crystal  space group  case  theory  remark  result
NiTaSi  R3̄m, no. 166  Ge_Si, 1-in-8 replacement  r²SCAN-L  -  average DOS within approximately ±0.4 eV of the Fermi level 0.542 states/eV per atom
AgBa₂O₄(001) slab  I4/mmm, no. 139  6.4 Å thick film  LDA  -  E_vac − EF 3.37 eV
CoAu2AgIn  P3m1  -  HSE06  -  calculated energy gap 0.00 eV
Zn₇S₃Te₃Se  Cm, no. 8  -  r2SCAN  -  average distance between Te and its 4 nearest neighbours 2.607 angstrom; average distance between Se and its 4 nearest neighbours 2.453 angstrom
ordered Hg₀.₅Zn₀.₅S  -  film, in (112̄0) orientation,, with a thickness of about 8 Å, orientation given in the ordered crystal's own axes  HSEsol  -  ionization energy 6.50 eV
AuCs₄Br₃  Cmmm, no. 65  Vac_Br[0] (site 2 of 2), supercell size: 32 atoms, reference: pure elements  SevenNet-0 (machine-learned potential)  -  defect formation energy 2.43 eV
ZrTiGe4O12  C2  neutral Li interstitial, 36-atom cell, from the pure elements  PBEsol  -  defect formation energy -1.43 eV
Al₃InSc₃N₇  Cm, no. 8  Pb_Sc (site 3 of 3), 1-in-9 replacement  r²SCAN+rVV10  doubtful: the cells may differ in a second way, such as a distortion that only some of them made, so their differences needn't come from the stated change  calculated largest gap near EF 1.221 eV; calculated energy gap between occupied and unoccupied states 0.283 eV
HgCa₂Br₆  C2/m, no. 12  ultrathin sheet, 2L  HSE06+D3(BJ)  -  calculated smallest valence-to-conduction band gap at the same k-point 3.287 eV; harmonic mean of the directional hole effective masses 0.883 m_0
Pt₃RuLa₂As₄  P4̄m2, no. 115  La_Pt[0] (4-fold site), supercell size: 30 atoms, reference: pure elements  HSE06  doubtful: it includes the strain energy of another functional's geometry  defect formation energy 1.78 eV
dibarium germanate  I4/mmm, no. 139  -  HSE06  -  calculated largest gap near EF 4.207 eV; calculated energy gap between occupied and unoccupied states 4.207 eV
HgSbAs  P3m1  -  PBEsol  -  average DOS within approximately ±0.2 eV of the Fermi level 0.316 states/eV per atom; average band velocity magnitude at EF 9.111 10⁵ m/s
Au7Ag2  P-31m  Cd substituting for Au (next to 6 Ag and 6 Au), 1 in 21  r2SCAN  doubtful  ΔE_sub -0.19 eV
Ni₄Pt₃(010) slab  Immm, no. 71  7.1 Å thick film  r2SCAN  -  specific surface energy 2.29 J m-2
InRhRuTi  F4̄3m, no. 216  -  HSE06  -  average DOS within approximately ±0.2 eV of the Fermi level 0.070 states/eV per atom
ZrBaAs₂O₈  P3̄, no. 147  Si_As, 1-in-6 replacement  HSE06  -  calculated largest gap near EF 4.853 eV; calculated energy gap between occupied and unoccupied states 1.248 eV; total magnetization of the cell 1 μ_B; maximum site-projected spin moment 0.628 μ_B
W₂Ti₂C₃  R3m, no. 160  W_Ti[0] (6-fold site), supercell size: 28 atoms, reference: pure elements  HSE06  doubtful: it includes the strain energy of another functional's geometry  defect formation energy 1.62 eV
Pd₅Fe₃  Cmmm, no. 65  Vac_Fe[0] (next to 4 Fe and 8 Pd), 32 atoms/cell  PBEsol  -  average DOS within approximately ±0.4 eV of the Fermi level 0.865 states/eV per atom; near-EF spin polarization -56.84 %; total magnetization of the cell 40.75 μ_B; maximum site-projected spin moment 3.216 μ_B
SrBaSO  I4̄m2, no. 119  -  LDA (VWN)  -  electron effective mass m* 0.47 m_0
YAgCuIn  F-43m  (110) surface, 9.5 Å film  LDA  -  average DOS within approximately ±0.2 eV of the Fermi level 0.605 states/eV per atom
Sn₅Pt₅Nb₄  P1, no. 1  Ni_Pt (7-fold site), 1-in-10 replacement  r2SCAN  -  ΔE_sub 0.97 eV
CdSr₂O₃  Imm2, no. 44  Hg_Cd, 1-in-5 replacement  PBEsol  -  cell parameter a 3.597 angstrom; b 14.71 angstrom; length of lattice vector c 3.597 angstrom; avg. dopant–NN distance (6 neighbors) 2.621 angstrom; lattice volume change on a per-atom basis 2.242 %
ZrCuSiP  P4/nmm  neutral Zr vacancy, 32-atom cell, from the pure elements  PET-OMAD-S (machine-learned potential)  -  defect formation energy 4.69 eV
Pt2PdNi5  R3m  Co substituting for Ni (site 4 of 5), 5% Co  PBEsol  -  cell parameter a 2.633 angstrom; length of lattice vector c 49.54 angstrom; avg. dopant–NN distance (12 neighbors) 2.569 angstrom; lattice volume change on a per-atom basis 0.059 %